Computed values

We ran r²SCAN on 3C-SiC (space group F-43m) with 0.926% of the Si atoms replaced by P (4.5×10²⁰ cm⁻³) (periodically repeated neutral impurity with -43m point symmetry, at the pure host's r2SCAN lattice constants) (remark: not checked against measurements) and found that its mean nearest-neighbor distance of P is 1.823 Å, its displacement of P from the lattice site is 0.00 Å and its mean nearest-neighbor distance of the replaced atom in the undoped host is 1.887 Å.

When Si3Ge (P-4m2) with P on 2.08% of the Si sites (7.5×10²⁰ cm⁻³) (ordered alloy, periodic array of neutral dopants, site beside 4 Si, at the undoped r2SCAN lattice, site symmetry -42m) is calculated with r²SCAN (remark: not checked against measurements; another form is close in energy, and other methods may prefer it), the mean nearest-neighbor distance of P is 2.351 Å, the displacement of P from the lattice site is 0.00 Å and the mean nearest-neighbor distance of the replaced atom in the undoped host is 2.362 Å.

We ran r2SCAN+rVV10 on 2H-WS2:P (P63/mmc, [P] = 5.7×10²⁰ cm⁻³, 1.56% of S sites) (bulk layered crystal, periodic array of neutral dopants, at the undoped r2SCAN+rVV10 lattice, site symmetry 3m) (remark: not checked against measurements) and found that its mean nearest-neighbor distance of P is 2.431 Å, its displacement of P from the lattice site is 0.05 Å and its mean nearest-neighbor distance of the replaced atom in the undoped host is 2.409 Å.

We ran r²SCAN on zinc-blende SiC (3C, F-43m) with 3.7% P substitution on the Si sublattice (1.8×10²¹ dopants/cm³) (periodically repeated neutral impurity with -43m point symmetry, at the pure host's r2SCAN lattice constants) (remark: not checked against measurements) and found that its mean nearest-neighbor distance of P is 1.831 Å, its displacement of P from the lattice site is 0.00 Å and its mean nearest-neighbor distance of the replaced atom in the undoped host is 1.887 Å.

We ran r²SCAN on P-doped SiGe (F-43m, 7.3×10²⁰ cm⁻³, 3.12% of Si sites substituted) (ordered alloy, periodic neutral dopants on -43m-symmetry sites, pristine r2SCAN cell) (remark: not checked against measurements) and found that its mean nearest-neighbor distance of P is 2.417 Å, its displacement of P from the lattice site is 0.00 Å and its mean nearest-neighbor distance of the replaced atom in the undoped host is 2.402 Å.

We ran r²SCAN on Fd-3m Ge_(1−x)P_x with x = 0.781% (3.4×10²⁰ substitutional P atoms per cm³) (periodically repeated neutral impurity with -43m point symmetry, at the pure host's r2SCAN lattice constants) (remark: not checked against measurements) and found that its mean nearest-neighbor distance of P is 2.433 Å, its displacement of P from the lattice site is 0.00 Å and its mean nearest-neighbor distance of the replaced atom in the undoped host is 2.458 Å.